Simulation summary

With PBEsol, we obtain for 4-atom Al cluster on the clean buckled-dimer Ge(100)-p(2×2) surface (lowest-energy structure found, unreacted with the surface) (remark: the same calculation in r2SCAN+rVV10 missed its lab check; may include a change of the surface itself) a binding energy of one atom to the rest of the adsorbed cluster, relative to an isolated adatom (positive if bound) of 0.43 eV.
With r2SCAN, we obtain for an O atom (bonded to 4 Zn; 3.42 Å from the defect) at an O vacancy (charge +2; the missing O was bonded to 2 Ga and 1 Zn; nearest metals Ga at 2.1 Å, Zn at 2.2 Å, Ga at 2.6 Å, Zn at 3.0 Å and In at 3.2 Å) in amorphous form of InGaZnO4 (remark: not checked against measurements; a learned potential made the glass; without the cell's charged background, about 0.2 eV higher per unit of positive charge; with the core hole its sign may differ) an initial-state O 1s core-level binding energy shift relative to the O average in the defect-free film of -0.13 eV and an initial-state O 1s core-level shift (CLS) from the same atom's binding energy in the pristine structure of 0.07 eV.
Calculations on polar orthorhombic (Pca21) ZrO2 with Ga on 3.12% of the cation sites, Sc on 3.12% of the cation sites and compensating vacancies on 1.56% of the O sites (stress-free, one quasi-random Zr30GaScO63 cell) with LDA (remark: not checked against measurements) yield a Hill average of the bulk modulus, KH of 219 GPa and a shear modulus (Voigt–Reuss–Hill average) of 98 GPa.
Calculations on the gas-phase dissociative ionization e⁻ + ZnEt(CF3) → ZnEt⁺ + CF3 + 2 e⁻ with B2GP-PLYP-D3(BJ)//ωB97X-D3(BJ) (remark: not checked against measurements) yield a thermochemical threshold at 0 K of 10.02 eV.
Calculations on the reaction [C2H3O2]* + Ru(EtCp)2 → EtCp* + [C2H3O2]Ru(EtCp)* (Ru(EtCp)2 = bis(ethylcyclopentadienyl)ruthenium) at a full inhibitor layer of acetic acid (bound by AcOH + OH* → C2H3O2* + H2O; 5.7 per nm²) on wurtzite CoO(0001) with 5.7 bridging OH per nm² (a model of native cobalt oxide) (1.40 nm² surface unit cell, gas-phase pressure of 10 Pa) with transition-state theory on optB88-vdW//r2SCAN+rVV10 (remark: not checked against measurements; from a constrained structure, not a true saddle; the final products' energy is unknown; this method nearly closes the oxide's gap; with estimated vibrations) yield a log10 of the site-normalised net rate (s⁻¹) at 150 °C, parallel reactions not considered of -42.8, a log10 of the site-normalised net rate (s⁻¹) at 250 °C, parallel reactions not considered of -34.9 and a log10 of the site-normalised net rate (s⁻¹) at 350 °C, parallel reactions not considered of -29.5.
Calculations on S-phase Al2CuMg with r2SCAN (remark: not checked against measurements) yield a total Fermi surface area, summed over both spins of 25.2 Å⁻², a Fermi velocity averaged over the Fermi surface of 10.6 ×10⁵ m/s and a Fermi-level DOS per atom of 0.264 states/(eV atom).
With PW6B95-D3(BJ)//ωB97X-D3(BJ), we obtain for gaseous Co(NH2NH)(CO)3 an ET − ES of 29.1 kJ mol⁻¹.
With binary-encounter-Bethe (BEB) theory on Hartree-Fock orbitals with an ωB97M-V threshold, we obtain for gaseous RuO2(OH) (name: hydroxodioxoruthenium) (remark: not checked against measurements; its ionization threshold is unsure; Hartree-Fock's electronic state may differ from DFT's) a total cross section for ionization by electron impact at 12 eV of 0.0623 Å², a total cross section for ionization by electron impact at 15 eV of 0.508 Å², a total cross section for ionization by electron impact at 20 eV of 1.91 Å², a total cross section for ionization by electron impact at 30 eV of 4.50 Å², a total cross section for ionization by electron impact at 50 eV of 7.04 Å² and a total cross section for ionization by electron impact at 70 eV of 7.98 Å².
With HSE06-D3(BJ)//r2SCAN+rVV10, we obtain for the reaction O-H* + Hf(NMe2)4 → O-Hf(NMe2)3* + HNMe2 (Hf(NMe2)4 = tetrakis(dimethylamido)hafnium) at a full inhibitor layer of butylamine (bound by BuNH2 + OH* → C4H10N* + H2O; 4.2 per nm²), less one molecule per cell, on amorphous HfO2 with 6.7 OH per 100 Å² of surface (supercell area of 1.19 nm²) (remark: not checked against measurements; one patch of a glass that a learned potential made; the separated products may be too high) a net reaction energy with reactants and products at infinite separation of -1.03 eV.
With r2SCAN, we obtain for a Zn atom (bonded to 3 O; to 4 O without the defect; 3.51 Å from the defect) at an O vacancy holding two H (charge +2; as one H on metal and a hydroxyl; the missing O was bonded to 1 In and 3 Zn; nearest metals In at 2.0 Å, Zn at 2.1 Å, Zn at 2.3 Å, Zn at 2.8 Å and Zn at 3.1 Å) in amorphous In-Ga-Zn oxide (In:Ga:Zn = 3:1:1) (remark: not checked against measurements; a learned potential made the glass; without the cell's charged background, about 0.2 eV higher per unit of positive charge; with the core hole its sign may differ) an initial-state Zn 1s core-level binding energy shift relative to the Zn average in the defect-free film of 0.54 eV and an initial-state Zn 1s core-level shift (CLS) from the same atom's binding energy in the pristine structure of 0.64 eV.
With r2SCAN+rVV10, we obtain for a freestanding corundum-type Al2O3 (α phase, R-3c) nanosheet with (11-20) faces and a thickness of 6 cation layers (+2% biaxially strained bare slab, indexed to a 4.8 × 4.8 × 13.0 Å cell) (remark: not checked against measurements) an average surface M–O_2c bond length of 1.73 angstrom, a mean Bader charge qB of μ_2-O at the surface of -1.62 e, an average surface M–O_3c bond length of 1.86 angstrom, a mean Bader charge qB of μ_3-O at the surface of -1.65 e, an average surface M–O_4c bond length of 1.99 angstrom and a mean Bader charge qB of μ_4-O at the surface of -1.68 e.
Calculations on C_Si-Sn_Si in α-quartz SiO2 (defect charge +1, C1 point symmetry) with PBEsol at r2SCAN's lattice yield an average distance between the defect C atom and 3 neighboring O atoms of 1.286 angstrom.
With ωB97M-V//r2SCAN+rVV10, we obtain for CF3COOH adsorbed on Si(100)-(2×1), with one Cl on each dimer atom (coverage 0.85 per nm², intact) (remark: not checked against measurements; at best metastable, as a reacted form is lower in r2SCAN+rVV10) an energy of adsorption, negative when adsorption is favorable of -0.30 eV.
With harmonic transition-state theory on rev-vdW-DF2, we obtain for Ti(CH3CH(CH2)CH3)Cl3* + H* → TiCl3* + CH3CH(CH3)CH3* on the Al-terminated Al3Ti(110) surface (remark: this method missed its lab check on barriers) a log10 of the forward rate constant in s⁻¹ at 200 °C, per site at unit coverages of 4.9, a log10 of the forward rate constant in s⁻¹ at 300 °C, per site at unit coverages of 6.4, a log10 of the forward rate constant in s⁻¹ at 400 °C, per site at unit coverages of 7.5 and a base-10 logarithm of the per-site reverse rate constant in s⁻¹ at 300 °C and unit coverages of 2.6.
With HSE06, we obtain for a TaN(001)/a-Al2O3/TaN(001) sandwich structure (interface (1)) (remark: one small model of the interface; this method failed its lab check on electron barriers) a p-type SBH, EF − E_VBM(oxide) of 4.77 eV.
Calculations on the Cu(111) surface reaction iPr-MeAMD(ad) + N2H4(ad) → H(iPr-MeAMD)(ad) + NH2NH(ad) (HiPr-amd: N,N'-diisopropylacetamidine, iPr-amd: N,N'-diisopropylacetamidinate) with r2SCAN+rVV10//rev-vdW-DF2 (remark: not checked against measurements) yield a reaction energy with each species adsorbed separately of -0.15 eV.
Calculations on the gas-phase dissociative ionization e⁻ + TaCl4(OiPr) → TaCl4 + OiPr⁺ (rearranged) + 2 e⁻ with PBE0-D3(BJ)//ωB97X-D3(BJ) (remark: not checked against measurements) yield a thermochemical threshold at 0 K of 9.75 eV.
Calculations on SiH4* + Cl* → SiH3* + HCl* on Mo(110) predosed to 8.9 Cl per nm² (A = 1.12 nm²) with harmonic transition-state theory on optB88-vdW//rev-vdW-DF2 (remark: the same calculation in rev-vdW-DF2 missed its lab check on clean surfaces' barriers; an adsorbed state may be short-lived; it may split as it lands; a lower path, on which other bonds change too, may exist; only an estimate, as no saddle converged) yield a log10 of the forward rate constant in s⁻¹ at 200 °C, per site at unit coverages of -11.3, a log10 of the forward rate constant in s⁻¹ at 300 °C, per site at unit coverages of -7.5 and a log10 of the forward rate constant in s⁻¹ at 400 °C, per site at unit coverages of -4.8.
Calculations on the band of the in-plane vibration of H bonded to three Ru (the higher in wavenumber of 2 such; one mode per cell) at the reacting site before the step Et* + H* → C2H6 (earlier: C2H6 dissociates at a bond to H) on bare (0001)-oriented Ru (simulation cell of 1.0 nm²) with PBEsol (remark: not checked against measurements) yield an IR intensity per cell from the dynamic dipole normal to the surface of 0.0 km/mol.
With r2SCAN, we obtain for D019 Al3Y(0001) with a flat, clean surface ((1×1) surface cell) a percentage change in the first interlayer spacing on relaxation of -0.3 %.
Calculations on the gas-phase reaction AsMe → As + Me with a collision-limit estimate on PBE0-D3(BJ) (remark: not checked against measurements) yield a log10 of the upper-bound first-order rate constant (s⁻¹) in the high-pressure limit at 200 °C of -10.4, a log10 of the upper-bound first-order rate constant (s⁻¹) in the high-pressure limit at 300 °C of -5.8 and a log10 of the upper-bound first-order rate constant (s⁻¹) in the high-pressure limit at 400 °C of -2.6.
Calculations on the reaction Al(N(CH3)2)(acac)* → Al(acac)* + N(CH3)2* on Al-terminated RuAl(100) (acac: acetylacetonate) with rev-vdW-DF2 yield a breaking Al-N bond distance at the TS of 3.47 angstrom, a transition-state imaginary-mode wavenumber with immobile slab atoms, sign dropped of 59 1/cm, a Bader charge on the adsorbate in the transition state (net) of -2.52 e and a zero-point energy correction to the forward activation energy of -0.09 eV.
With HSE06, we obtain for near-interface oxygen vacancy in a-Al2O3/a-In3GaZn2O8 (0.1 Å from interface 1 in a-In3GaZn2O8, coordinated by 1 Al, 1 Ga and 1 In) (remark: one site in one model; one charge is only metastable; the glass itself may hold the carrier; this method missed its lab check) a (+1/0) charge transition level above the a-In3GaZn2O8 VBM of 2.45 eV, a conduction band minimum of amorphous In3GaZn2O8 minus the (+1/0) charge transition level of -0.19 eV, a (+1/0) charge transition level above the a-Al2O3 VBM of 2.28 eV and a conduction band minimum of amorphous Al2O3 minus the (+1/0) charge transition level of 3.16 eV.
Calculations on the gas-phase reaction W(C2H4)(CO)5 → W(C2H4)(CO)4 + CO with ωB97M-V//PBE0-D3(BJ) (remark: this method missed its lab check) yield a bond dissociation enthalpy at 298 K of 149.2 kJ mol⁻¹, a reaction Gibbs free energy at 298 K and 1 bar of 103 kJ mol⁻¹, a reaction Gibbs free energy at 500 K and 1 bar of 70 kJ mol⁻¹ and a reaction Gibbs free energy at 700 K and 1 bar of 37 kJ mol⁻¹.
Calculations on perovskite SrTiO3 with 1 W for Ti and 1 Sr vacancy in 4 formula units (lowest arrangement found, stress-free, space group P1, pseudocubic axes a ≤ b ≤ c, single domain at 0 K and fixed strain) with PBEsol (remark: the same calculation in r2SCAN+rVV10 missed its lab check; the cell is polar, so this may be a frozen ferroelectric's response; omits the quantum motion that keeps real SrTiO3 non-polar) yield a smallest principal value of the zero-frequency dielectric tensor of 61.8, a second-largest eigenvalue of the total (electronic + ionic) dielectric tensor of 120 and a largest principal static dielectric constant of 243.
Calculations on the reaction Ru(EtCp)2 → C14H17Ru* + H* (by C-H scission, on the surface's metal atoms; Ru(EtCp)2 = bis(ethylcyclopentadienyl)ruthenium) at a full inhibitor layer of aniline (bound by aniline → C6H6N* + ½ H2; 4.5 per nm²) on bare (100) face of TiN (1.78 nm² surface unit cell, gas-phase pressure of 10 Pa) with transition-state theory on rev-vdW-DF2//r2SCAN+rVV10 (remark: not checked against measurements; from a constrained structure, not a true saddle; with estimated vibrations) yield an Arrhenius activation energy of the reaction from the adsorbed state at 250 °C of 2.91 eV, a log10 of the rate constant from the adsorbed state in s⁻¹ at 250 °C of -14.5 and a log10 of the reaction probability per surface collision at 250 °C of -29.1.
With r2SCAN, we obtain for a Zn atom (bonded to 4 O; 2.86 Å from the defect) at an O vacancy (charge 0; the missing O was bonded to 3 In and 1 Zn; nearest metals In at 2.0 Å, In at 2.0 Å, In at 2.7 Å, Zn at 2.7 Å and Zn at 2.9 Å) in a-InZnO (In:Zn = 1:3) (remark: such values missed their lab check; a learned potential made the glass; it may ionize in a larger cell; the sign means little, as η is near 1) a ⁶⁷Zn quadrupolar coupling constant C_Q of -17.3 MHz and an asymmetry parameter of the nuclear quadrupole interaction of 0.92.
Calculations on the rhenium–platinum neutral-atom pair in isolation (lowest electronic state found, positive when Pt carries the partial positive charge) with scalar-relativistic r2SCAN yield a dipole moment at R = 1 Å of -1.40 D, a dipole moment at R = 1.1 Å of -1.42 D, a dipole moment at R = 1.2 Å of -0.74 D, a dipole moment at R = 1.3 Å of -0.91 D, a dipole moment at R = 1.4 Å of 1.30 D and a dipole moment at R = 1.5 Å of 1.03 D.
Calculations on perovskite BaTiO3 with 5 Ca for Ba in 8 formula units (one quasi-random cell, stress-free, space group Pmm2, pseudocubic axes a ≤ b ≤ c) with r2SCAN+rVV10 (remark: this method missed its lab check; the perovskite cell's tilts and polarity may come from its cation order; the cell is polar, so this may be a frozen ferroelectric's response) yield a polar soft-mode frequency ωSM along a of 83 1/cm, a soft-mode frequency along the b axis of 83 1/cm, a frequency of the c-polarised soft phonon of 174 1/cm, a relative weight of the soft mode in the phonon part of the permittivity (E ∥ a) of 0.57, a soft-mode fraction of the ionic dielectric constant along b of 0.41 and a fractional soft-mode contribution to ε_ion along c of 0.25.
Calculations on the gas-phase dissociative electron attachment e⁻ + SnEtCl3 → SnCl3⁻ + C2H5 with PBE0-D3(BJ)//ωB97X-D3(BJ) (remark: not checked against measurements) yield a thermochemical threshold at 0 K of -1.34 eV.
Calculations on a C atom (bonded to 2 H and 2 C; one of 2 alike) of intact adsorbed BuSH on bare C54-phase TiSi2(001) (at a coverage of 0.64/nm²) with r2SCAN ΔSCF on r2SCAN+rVV10 geometries (remark: not checked against measurements; the thin slab distorts; the surface is metastable, as it has a lower form; the hole is probably overscreened in this small cell) yield a core-level C 1s binding-energy shift (relative to C bonded to 2 H and 2 C in gaseous BuSH, 1.52 and 1.53 Å from its heavy neighbours, after adding the adsorbate-free surface's work function) of -1.09 eV and a final-state (screening) part of the C 1s shift (relative to C bonded to 2 H and 2 C in gaseous BuSH, 1.52 and 1.53 Å from its heavy neighbours, after adding the adsorbate-free surface's work function) of -1.90 eV.
Calculations on a slab model of the orthorhombic Pca21 ZrO2 (011) surface (free-standing, 8 cation layers) (polar axis along c, 3 O replaced by NH on each surface per 38 Å² cell) with r2SCAN on r2SCAN+rVV10 geometries (remark: not checked against measurements; includes the effect of the field from its faces' net charge; it may have no barrier to the lower form; rough, as the bare film leaves this phase; only metastable) yield a reaction energy relative to the bare film per O replaced by NH, with NH3 consumed and H2O released (negative if favorable) of 1.318 eV.